Formula & Space group & Functional & Remark & RPBE energy barrier for CO$_2$ dissociation from the molecularly adsorbed state [eV] & Dissociative adsorption barrier of gas-phase CO$_2$ (RPBE) [eV] & E$_{ads}$(dissociated CO$_2$, adjacent fragments, RPBE) [eV] & E$_{TS}$ for CO$_2$ dissociation in RPBE [eV] \\
\hline
(0001) MnNb$_4$S$_8$ surface & P6$_3$/mmc, No. 194 & RPBE & on (0001), next to Mn & 1.69 & 1.447 & 1.09 & 1.45 \\